Computed values

- Cs2ZrSe3 (Cmcm): r²SCAN+rVV10 formation energy per atom -1.6 eV per atom
- orthorhombic CaTiO3, ion: H, by: interstitial, directions: 3: r²SCAN (on a learned potential's structures, which DFT didn't relax again where its forces were small, with any size correction from that potential's own relaxations) activation barrier for interstitial hydrogen migration in three dimensions 0.458 eV
- K2Se5 (P212121): r²SCAN+rVV10 formation energy per atom -0.7 eV per atom
- GdHg (#221): r2SCAN net magnetic moment μ 3.9 μB per atom